First-principles data

Within B1WC, SrCaAlNbO6 (space group F-43m) (remark: doubtful: the cell and its end members may not have kept one structure) is found to have a ΔH_mix relative to Sr2AlNbO6 (Fm-3m) and Ca2AlNbO6 (Fm-3m) of 2.853 meV atom⁻¹.